DFT results

We ran ωB97M(2)//PBE0-D3(BJ) on the gas-phase reaction Co(iPrCp)2 → Co(iPrCp) + iPrCp (remark: not checked against measurements; far from the other functionals; a ground state's spin is unsure) and found that its bond dissociation enthalpy at 298 K is 470.9 kJ/mol. When Hf on Mg's site in MgAl2O4 spinel (Fd-3m) is calculated with DD-RSH-CAM, the zero phonon line (hole capture at charge +1) is 7.26 eV, the relaxation energy (hole capture at charge +1) is 1.56 eV, the mean phonon energy (hole capture at charge +1) is 77 meV, the lower bound on the Huang Rhys factor (hole capture at charge +1) is 20.4, the classical barrier to nonradiative capture (hole capture at charge +1) is 5.20 eV and the emission peak if radiative (hole capture at charge +1) is 5.70 eV.